First-principles data

formula	symmetry	case	method	remark	result
ZnZrO3	P21	-	r2SCAN meta-GGA	-	net moment 0.0 μB/atom
Li2Nb3O3	No. 38	-	r2SCAN meta-GGA	-	density 6.01 g/cm³; energy above competing phases 65 meV/atom; cohesive energy 5.79 eV/atom; states at Fermi level 0.27 per eV per atom
Ca4O3	No. 166	-	r2SCAN meta-GGA	-	volume 17 Å³/atom
LaCoPt4	No. 191	-	GGA-PBEsol	-	bulk modulus 190 GPa
Cu5O4F	No. 191	-	r2SCAN meta-GGA	-	volume 14 Å³/atom
ZnMn3O4	No. 215	-	r²SCAN+U	-	bulk modulus 125 GPa
RuIrSe4	P21/m	-	r²SCAN+rVV10	-	volume 19 Å³/atom
AlMo4N5	No. 139	-	r2SCAN meta-GGA	-	net moment 0.0 μB/atom
WBi3	Pmma	-	r²SCAN+rVV10	-	density 11.54 g/cm³; energy above competing phases 81 meV/atom; cohesive energy 3.93 eV/atom; states at Fermi level 0.48 per eV per atom
FePtIrTe5	No. 156	-	r2SCAN meta-GGA	-	net moment 0.0 μB/atom
Y2Rh3AuZn2	No. 123	-	r²SCAN+rVV10	-	bulk modulus 134 GPa
Ge2WO7	No. 71	-	r²SCAN+rVV10	-	computed band gap 1.1 eV
PtSc2ZrO6	No. 8	-	r2SCAN meta-GGA	-	net moment 0.0 μB/atom
ZnCr2ZrSe6	No. 164	-	r²SCAN+rVV10	-	volume 22 Å³/atom
Cu3MgAl2O6	No. 12	-	r2SCAN meta-GGA	-	volume 10 Å³/atom
Cr4InGeC2	No. 194	double counting: fixed, bands: pbesol, kelvin: 600	PBEsol+DMFT at 600 K with a fixed double counting, paramagnetic	-	paramagnet's gap by DMFT 0.0 eV; mass enhancement by DMFT 1.91; electronic heat capacity coefficient γ by DMFT, per formula unit 42.2 mJ/(mol K²); paramagnet's largest lasting local moment along one axis by DMFT 0.96 μB; largest instantaneous local moment along one axis by DMFT 2.23 μB
Ti2MoFe4Sn	No. 123	-	r2SCAN meta-GGA	-	largest atomic moment 2.03 μB; magnetisation 0.00 T; size of the spin polarisation at Fermi level 0.00 %
Bi2Po2Te	No. 62	(201)-oriented surface	r²SCAN+rVV10	-	surface energy 0.3 J/m2
Hf2Mn4AuGa2C3	No. 63	-	r2SCAN meta-GGA	-	density 10.17 g/cm³; energy above competing phases 113 meV/atom; cohesive energy 5.21 eV/atom; states at Fermi level 0.44 per eV per atom
Ni4Co4RhS8	No. 216	-	r2SCAN meta-GGA	-	shear modulus 60 GPa; Young's modulus 147 GPa
Ca2SnI3	No. 164	-	r²SCAN+rVV10	-	bulk modulus 17 GPa
BiCrGeO5	No. 55	-	r²SCAN+U+rVV10	-	net moment 0.0 μB/atom
CoNi2B2	No. 58	-	r2SCAN meta-GGA	-	density 7.92 g/cm³; cohesive energy 5.55 eV/atom; states at Fermi level 0.467 per eV per atom
Cs2ErInBr6	No. 15	-	HSE06 hybrid DFT	4f levels left out	computed least direct gap 4.31 eV; computed band gap with spin-orbit coupling 4.23 eV
TiCd2	No. 191	-	optB86b-vdW	-	density 7.89 g/cm³; energy above competing phases 119 meV/atom; states at Fermi level 1.08 per eV per atom
MgFe10V6O24	No. 12	-	r2SCAN meta-GGA	-	energy of formation -2.1 eV/atom
Y2Pt3Si	No. 14	-	r2SCAN meta-GGA	-	density 11.31 g/cm³; energy above competing phases 47 meV/atom; cohesive energy 6.25 eV/atom; states at Fermi level 0.44 per eV per atom
Ga2GeSb	No. 8	-	r²SCAN+rVV10	-	energy of formation 0.0 eV/atom
Hf3PtC2	Cmcm	(010) surface	r2SCAN meta-GGA	-	work function 4.3 eV
TaMo2N3	No. 31	no spin	r2SCAN meta-GGA	-	energy of formation -0.8 eV/atom
CuFeO2	No. 199	-	r²SCAN+U	-	shear modulus 16 GPa; Young's modulus 46 GPa
Fe3Rh2	No. 166	-	r2SCAN meta-GGA	-	bulk modulus 201 GPa